Computed values

trigonal Al3As4In3Sb2 [#156], 2 GPa
functional: r2SCAN
min. optical phonon freq. at Γ (imag. as negative): 30.12 cm⁻¹

BaCaCu4In2 [Pmm2]
functional: HSE06
E_f: -0.18 eV per atom

CoMo3 [Immm], +1% uniaxial strain along [001]
functional: SevenNet-l3i5 (machine-learned potential)
strain energy per atom: 0.540 meV atom⁻¹
uniaxial normal stress (compression negative): 1.171 GPa

W2Al [I4/mcm]
functional: HSE06
computed band gap: 0.00 eV

Be3HgTe4 [P-43m], +3% biaxial strain in the (110) plane
functional: r2SCAN
remark: without LO-TO splitting
highest Γ-point phonon frequency: 454 cm⁻¹

tetragonal HfMo2Ta [#123]
functional: HSE06
min. optical phonon freq. at Γ (imag. as negative): 81.25 cm⁻¹

ScSeF [C2/m], on the lattice of InSeF
functional: SevenNet-l3i5+D3(BJ) (machine-learned potential)
remark: without LO-TO splitting
highest Γ-point phonon frequency: 366 cm⁻¹

rhombohedral Bi2CaO6Sn [#146]
functional: HSE12
remark: doubtful
directionally averaged hole effective mass (harmonic mean): 5.591 m_0

trigonal ordered SnW0.5Mo0.5S4 [#156]
functional: HSE06
remark: doubtful: the gap is so narrow that the bands may be inverted
directionally averaged hole effective mass (harmonic mean): 0.733 m_0

tetragonal GeO4Ti [#119], -3.6% equibiaxial strain in (110)
functional: HISS
cell volume per atom: 10.3 Å³ per atom

monoclinic KRbS5 [#8], lattice fixed to that of RbKSe5
functional: r2SCAN
static dielectric constant: 8.8

La2Ag3Ga [Cm]
functional: PET-OMat-S (machine-learned potential)
min. optical phonon freq. at Γ (imag. as negative): 45.88 cm⁻¹

monoclinic MoW5 [#12]
functional: r2SCAN
min. optical phonon freq. at Γ (imag. as negative): 127.3 cm⁻¹

trigonal Cs6OPo2 [#164]
functional: r2SCAN+D3(BJ)
min. optical phonon freq. at Γ (imag. as negative): 26.61 cm⁻¹
average electronic part of the relative permittivity: 4.352
directionally averaged long-wavelength refractive index: 2.086

beta-CoGa, 3 GPa
functional: r2SCAN
bulk modulus B0: 215 GPa

orthorhombic CoGe2 [#64]
functional: r2SCAN
unit cell dimension a: 10.79 angstrom
cell parameter along the b axis: 5.603 angstrom
cell length c: 5.606 angstrom
crystallographic density Dx: 8.003 g cm⁻³
avg. NN distance rNN: 2.447 angstrom
minimum distance from Ge to its nearest neighbors: 2.441 angstrom
experiment: CoGe2 (face-centered orthorhombic): density = 7.5 g/cm³